PBE+D3 predicts that Bi2Te3 (R-3m) (+2.4% biaxial strain in the (0001) plane) has a ΔE vs. the undeformed cell of 7.729 meV per atom and a mean in-plane normal stress in the tension-positive convention of 1.467 GPa. Stillinger-Weber (force field) predicts that Zn3S2Se (P3m1) ((0001)-plane biaxial strain: +1%) has a ΔE vs. the undeformed cell of 1.675 meV per atom and a mean in-plane normal stress in the tension-positive convention of 1.293 GPa. CHGNet 0.3.0 (machine-learned potential) predicts that W4MoN5 (Amm2) (+2% uniaxial strain along [010]) has a ΔE vs. the undeformed cell of 2.808 meV per atom and a uniaxial stress σ (positive in tension) of 4.255 GPa. DFT-PBE gives CuPt-ordered In0.5Ga0.5As (R3m) ((0001)-plane biaxial strain: -2%) a ΔE vs. the undeformed cell of 8.003 meV per atom and a mean in-plane normal stress in the tension-positive convention of -2.475 GPa. SevenNet-l3i5 (machine-learned potential) predicts that SnWO5 (Pm) (uniaxial strain ε = -1.2% along [001]) has a ΔE vs. the undeformed cell of 0.602 meV per atom and a uniaxial stress σ (positive in tension) of -1.111 GPa. SevenNet-0 (machine-learned potential) gives Hf2TiGeO8 (Cm) ((001)-plane biaxial strain: +0.5%) a ΔE vs. the undeformed cell of 0.565 meV per atom and a mean in-plane normal stress in the tension-positive convention of 1.342 GPa. MACE-MPA-0+D3(BJ) (machine-learned potential) predicts that Sr6PbSnO2 (P4/mmm) (+1% uniaxial strain along [100]) has a ΔE vs. the undeformed cell of 0.666 meV per atom and a uniaxial stress σ (positive in tension) of 0.784 GPa. DFT-PBEsol gives ordered NiGe0.25Si0.75 (R3) ((0001)-plane biaxial strain: +3%) a ΔE vs. the undeformed cell of 15.14 meV per atom and a mean in-plane normal stress in the tension-positive convention of 6.412 GPa. PET-MAD-S 1.6 (machine-learned potential) predicts that SrCa2F6 (P-3m1) ((0001)-plane biaxial strain: -1.2%) has a ΔE vs. the undeformed cell of 1.742 meV per atom and a mean in-plane normal stress in the tension-positive convention of -1.608 GPa. MACE-MPA-0 (machine-learned potential) predicts that Ca2CuO2Cl2 (I4/mmm) (sheared by +3.6% between the [110] and [001] axes) has a ΔE vs. the undeformed cell of 1.581 meV per atom and a σ_shear of 0.834 GPa. PET-MAD-S 1.6+D3(BJ) (machine-learned potential) gives a nanosheet of Sb2OTe2 (+1.5% in-plane biaxial strain) a ΔE vs. the undeformed cell of 2.838 meV per atom and an average in-plane stress (tensile positive) of 0.611 N/m. GFN1-xTB (tight binding) gives TiMoS4 (P-6m2) (+0.75% shear strain between [11-20] and [1-100]) a ΔE vs. the undeformed cell of 0.136 meV per atom and a σ_shear of 0.336 GPa. DFT-PBE predicts that BaSrHf2O6 (P4/mmm) (+0.8% biaxial strain in the (001) plane) has a ΔE vs. the undeformed cell of 1.977 meV per atom and a mean in-plane normal stress in the tension-positive convention of 2.835 GPa. PW91 gives ordered Si0.5Sn0.5 (Cm) (sheared by +3% between the [100] and [010] axes) a ΔE vs. the undeformed cell of 2.360 meV per atom and a σ_shear of 0.932 GPa. PET-OMat-S (machine-learned potential) gives a nanosheet of Sn2WCrS8 (+4.5% in-plane biaxial strain) a ΔE vs. the undeformed cell of 16.30 meV per atom and an average in-plane stress (tensile positive) of 2.065 N/m. PET-OMAD-S (machine-learned potential) gives Ta2CS (R-3m) ((10-10)-plane biaxial strain: -1.2%) a ΔE vs. the undeformed cell of 3.974 meV per atom and a mean in-plane normal stress in the tension-positive convention of -3.885 GPa.